Calculated properties

| Crystal | Space group | System | Theory | Remark | Result |
|---|---|---|---|---|---|
| Sr2Cu2Cr2TeS5 | Pm | - | PBEsol | without LO-TO splitting | top optical phonon 319 cm-1 |
| Ti$_{2}$CuAl | P2$_{1}$/m | -1.2% axial strain in the [100] direction | EAM (force field) | doubtful: it relaxed to a cell whose proportions differ from the given one's by over 8% | volume 16.0 Å³/atom |
| Hf$_{2}$NbMo$_{3}$ | R-3m | biaxially strained by +1% in the (0001) plane | PBEsol | - | volume 18.1 Å³/atom |
| TiAuAl | P63/mmc | +0.75% biaxial strain in the (10-10) plane | PET-OMat-S (machine-learned potential) | - | volume 16.6 Å³/atom |
| CaCdOS | P63mc | +1.5% uniaxial strain along [0001] | SCAN | - | volume 19.6 Å³/atom |
| CaInSeS | R3m | - | SevenNet-0 (machine-learned potential) | - | lowest optical phonon at the zone centre (negative if imaginary) 34.52 cm⁻¹ |
| SnBrI | Pnma | using the SnClI cell parameters | r2SCAN+rVV10 | - | bulk modulus 25 GPa |
| CH$_{3}$F$_{2}$NOS | P-1 | biaxially strained by +2% in the (100) plane | MACE-MPA-0+D3(BJ) (machine-learned potential) | doubtful: it relaxed to a cell whose proportions differ from the given one's by over 8% | volume 12.7 Å³/atom |
| ScZr2Rh4Zn | R-3m | - | TM | doubtful: it includes the strain energy of another functional's geometry | energy of formation -0.80 eV/atom |
| CsNa$_{2}$AgO$_{2}$ | I4/mmm | - | MS0 | doubtful | hole mass (harmonic mean over directions) 2.245 m_e |
| SnPt$_{2}$Se$_{6}$ | C2/m | -1% axial strain in the [010] direction | rev-vdW-DF2 | - | volume 23.4 Å³/atom |
| TiCo$_{6}$Ge$_{6}$ | P6/mmm | -1.5% axial strain in the [0001] direction | PET-OMat-S (machine-learned potential) | - | volume 12.9 Å³/atom |
| YOI | R-3m | - | r2SCAN+D3(BJ) | - | mean electron mass 1.24 m_e |
| B2 VRu | Pm-3m | - | PBEsol | - | elastic constant C44 110.6 GPa; Poisson's ratio (Hill average) 0.356; longitudinal speed of sound in a polycrystal 6.407 km/s; transverse speed of sound in a polycrystal 3.031 km/s; elastic Debye temperature 430.6 K |
| Zn$_{2}$SbNi$_{3}$O$_{8}$ | R-3m | - | HSE06 | not the ground state | calculated band gap 0.00 eV |
| CuGePS | R3m | [0001]–[1-100] shear strain: +1.5% | r²SCAN | - | mean distance to the nearest neighbour 2.215 Å; shortest distance from S to its first shell of neighbours 2.210 Å; longest distance from S to its first shell of neighbours 2.289 Å |
| Ru$_{2}$CoAl$_{3}$ | P4/mmm | - | MACE-MPA-0 (machine-learned potential) | without LO-TO splitting | top optical phonon 328 cm-1 |
| Zn$_{3}$STe$_{2}$ | P1 | - | PET-OMat-S (machine-learned potential) | - | transverse speed of sound in a polycrystal 2.160 km/s; elastic Debye temperature 249.7 K |
| La5As4Bi | I4/mmm | -3% uniaxial strain along [110] | HSE06 | - | density of states within about 0.2 eV of the Fermi level 0.044 states/eV per atom |
| Ti$_{6}$O | P-31c | biaxially strained by +1% in the (0001) plane | GFN1-xTB (tight binding) | - | energy relative to the unstrained cell 3.186 meV/atom; mean in-plane stress, positive in tension 2.494 GPa |
| Sn2STe | Amm2 | - | B3PW91 | - | calculated smallest direct gap 1.208 eV; median energy of the optical transitions 2.544 eV |
| LaSeH | P-6m2 | using the LuSeH cell parameters | r²SCAN | - | onset of strong absorption (10 per μm) 3.466 eV; reflectance at 589 nm 26.16 %; refractive index at 589 nm 3.094; extinction coefficient at 589 nm 0.000; refractive index at 193 nm 1.939; extinction coefficient at 193 nm 2.116 |
| Zr$_{3}$PbC | Cmcm | - | r²SCAN | - | lattice constant a 3.455 Å; lattice constant b 12.32 Å; lattice constant c 9.184 Å; density 8.372 g/cm³; mean distance to the nearest neighbour 2.462 Å; shortest distance from C to its first shell of neighbours 2.298 Å |
| Sc$_{2}$TiO | P6$_{3}$/mmc | biaxially strained by +2% in the (0001) plane | r²SCAN | - | lattice constant a 3.192 Å; lattice constant c 15.02 Å; density 3.855 g/cm³; mean distance to the nearest neighbour 2.467 Å; shortest distance from O to its first shell of neighbours 2.275 Å; longest distance from O to its first shell of neighbours 2.275 Å |
| C$_{12}$H$_{12}$S$_{4}$ | P2$_{1}$/c | - | r2SCAN+D3(BJ) | doubtful: two programs disagree under rVV10 | mean electron mass 2.91 m_e |
| Al4CO4 | Cmc21 | +4.5% shear strain between [010] and [100] | PBEsol | - | median energy of the optical transitions 8.770 eV; energy relative to the unstrained cell 4.755 meV/atom; shear stress 2.726 GPa |
| KRhSe$_{2}$ | R-3m | - | LDA | - | volume 21.7 Å³/atom |
| Cd5SSeTe3 | R3m | - | r²SCAN | - | density 5.500 g/cm³; mean distance to the nearest neighbour 2.697 Å; lattice constant a 4.483 Å; lattice constant c 54.96 Å; mean distance from the Cd site to its 4 nearest neighbours 2.750 Å |
| Y$_{4}$Co$_{2}$Sn$_{5}$ | C2/m | biaxially strained by -0.5% in the (010) plane | SevenNet-0 (machine-learned potential) | - | energy relative to the unstrained cell 0.305 meV/atom; mean in-plane stress, positive in tension -0.399 GPa |
| CrZn | Pm-3m | - | r²SCAN | - | net moment 0.00 μB/atom |
| GaSnO$_{3}$ | P-31m | using the AlSnO$_{3}$ cell parameters | r2SCAN+D3(BJ) | - | mean electron mass 0.30 m_e |
| Zr3Ta4C7 | R3m | - | LAK | - | calculated band gap 0.00 eV |